Within r2SCAN+rVV10, a C atom (in C8H12Pt; bonded to 3 H and Pt; C-Pt 2.05 Å) of reacted Pt(MeCp)Me3 (split into C9H15Pt (on N and Si) and H (on N)) on bare (0001) face of beta-Si3N4 (surface concentration Γ = 0.67 nm⁻²) (remark: the surface is metastable, as it has a lower form; other products may be lower) is found to have a min. C-H bond distance of 1.09 Å, a length of the longest carbon–hydrogen bond of 1.10 Å and a height h above the top non-H atom of the adsorbate-free slab of 3.8 Å.